Computed values

crystal & symmetry & case & functional & remark & result \\
\hline
Al2CO & P-6m2 & neutral C vacancy, 32-atom cell & PBEsol & - & calculated widest band gap in the vicinity of the Fermi level 1.399 eV; calculated gap between the highest occupied and lowest unoccupied levels 0.000 eV \\
Ge1 O4 V1 & Cmmm, #65 & (100)-oriented surface, 12.7 Å thick layer & PBEsol & - & average nearest-neighbour interatomic distance 1.828 Å; distance between the top and bottom atomic planes of the slab 12.34 Å; shortest nearest-neighbor distance 1.757 Å \\
nonacobalt octasulfide & Fm$\bar{3}$m, #225 & Ga on the Co site (Ga$_{Co}$) (6-fold site), 1 out of 18 & r2SCAN & - & D(E) averaged from about 0.4 eV below to about 0.4 eV above E$_F$ 0.542 states/eV per atom \\
Al7GaTe3Se3S2 & Pm & - & r2SCAN+D3(BJ) & - & mean separation ⟨d⟩ between gallium and its 4 closest neighbors 2.530 Å; mean separation ⟨d⟩ between aluminum and its 4 closest neighbors 2.506 Å \\
Ge6 Nb1 Ta2 & C222, #21 & - & AM05 & doubtful: it includes the strain energy of another functional's geometry & formation energy per atom -0.37 eV/atom \\
Co1 Fe2 Ni1 & Imm2, #44 & - & PBE & - & net spin moment 1.81 Bohr magnetons per atom \\
C2 Hf1 Si1 & P3m1, #156 & (11$\bar{2}$0)-oriented surface, 8.3 Å thick layer & PBE & - & ionisation energy 3.61 eV \\
lanthanum yttrium oxide & P$\bar{3}$m1, #164 & F on the O site (F$_{O}$) (next to 4 Y), 16.7% F doping & PBEsol & doubtful & M$_{tot}$ per cell 0.223 μB; maximum local spin moment 0.028 μB \\
Cu2 Ga1 In1 O4 & P$\bar{3}$m1, #164 & (10$\bar{1}$0)-oriented surface, 5.4 Å thick layer & MACE-MPA-0 (machine-learned potential) & - & γ$_{surf}$ 0.55 J m-2 \\
Hg2ZnTe3 & Cm & Al substituting for Zn, 1 in 5 & revPBE+D3 & - & substitution energy E$_{sub}$ 0.02 eV \\
defect chalcopyrite cadmium aluminum selenide & I$\bar{4}$, #82 & neutral interstitial Cd (Cd$_{i}$), 35-atom host supercell, chemical potentials taken from the elemental phases & LAK & doubtful: it includes the strain energy of another functional's geometry & formation energy 3.91 eV \\
Al2 Ga3 In1 N6 & P3m1, #156 & Se on the N site (Se$_{N}$) (site 5 of 6), 1 out of 18 & LDA & doubtful & M$_{tot}$ per cell 0.109 μB; maximum local spin moment 0.016 μB \\
Hf3ZrC4 & Pmmm & neutral Hf-on-Zr antisite, 32-atom cell & r2SCAN & - & average displacement of first-nearest-neighbor atoms away from the defect site -0.013 Å; largest displacement of a host atom 0.013 Å \\
Ga2 P1 Sb1 & Pmn2$_1$, #31 & - & PBE & - & lattice constant a 4.127 Å; lattice constant b 7.176 Å; lattice parameter c 6.777 Å; D$_{calc}$ 4.835 g cm⁻³; average nearest-neighbour interatomic distance 2.457 Å; shortest nearest-neighbor distance 2.378 Å \\
GeSiO4 & Cmmm & (010) surface, 6.1 Å film & HSE03 & - & electron affinity 4.97 eV \\
lead sulfide & - & thin (110)-oriented layer, thickness ~8 Å, Zn replacing the outermost Pb atoms & LDA & - & calculated band gap 0.36 eV \\